## AgGaGeSiAs$_4$ (I-4, tetragonal)
DFT (r2SCAN) results
E$_f$: -0.11 eV atom⁻¹